Calculated properties

pristine Co(0001), surface Co atom (bonded to H and 9 Co; level with the adsorbate-free surface's top heavy atom; one of 2 alike) beside the adsorbed product of the step OMe* → H2C=O* + H* (earlier: OMe is adsorbed alone), adsorbate coverage of 1.19 per nm² by r2SCAN+rVV10 (remark: the product may have lower forms) => bond length Co-H 1.76 Å, shortest bond length Co-Co 2.39 Å, longest bond length Co-Co 2.52 Å